| formula | case | method | remark | result |
|---|---|---|---|---|
| aqueous cleavage of the Si-Si bond of SiF-Si under the dimer of a nine-atom cage cut from Si(100) and capped with H (a cluster model of silicon) by water | 3 further explicit waters, in pure water, direct path with no adduct | ωB97M-V/C-PCM//B3LYP-D4 | this method missed its lab check; the change with temperature is unreliable; a structure keeps a stray imaginary mode; the vibrations don't confirm a saddle; a lower path may exist | base-10 logarithm of the per-bond Eyring rate (s⁻¹) in neat water at 80 °C -4.8; base-10 logarithm of the per-bond Eyring rate (s⁻¹) in neat water at 160 °C -3.1 |
| aqueous cleavage of the Si-O bond of Si(C3H7)(OH)2-OSiH3 (a cluster model of a low-k film or a silane's monolayer) by OH⁻ | 3 further explicit waters, etchant at 1 mol/L, associative path | ωB97M-V/C-PCM//B3LYP-D4 | this method missed its lab check; the change with temperature is unreliable | log10(k_Eyring/s⁻¹) per bond at 80 °C with 1 mol/L etchant 4.7 |